Calculated properties

rev-vdW-DF2 gives molybdenum incorporated at one Si lattice site 4.4 Å beneath the Si-terminated (112) surface of MoSi2 (tetragonal) (remark: this method missed its lab check on pure metals) an energy to replace one silicon atom with molybdenum using the elemental solids as reservoirs of 2.23 eV.
r2SCAN+rVV10 on rescaled rev-vdW-DF2 geometries gives substitutional Hf at a site 2.2 Å below the Rh(111) surface (remark: the same calculation in rev-vdW-DF2 missed its lab check on pure metals; the slab may have a lower magnetic state) an energy to replace one rhodium atom with hafnium using the elemental solids as reservoirs of -3.20 eV and an E_segr from a like site at 4.3 Å depth to this site (negative if exothermic) of -0.63 eV.
rev-vdW-DF2 predicts that substitutional W at a site 4.6 Å below the Mo(100) surface (remark: this method missed its lab check on pure metals) has an energy to replace one molybdenum atom with tungsten using the elemental solids as reservoirs of 0.02 eV.
rev-vdW-DF2 gives one I atom filling a single Ti vacancy 4.7 Å beneath the Si-terminated (111) facet of TiSi2 (C54) (unit cell with a < b < c) (remark: this method missed its lab check on pure metals; the clean surface is partly reconstructed) an energy to replace one titanium atom with iodine, referred to gaseous HI less half a molecule of H2 and to solid titanium of 6.36 eV.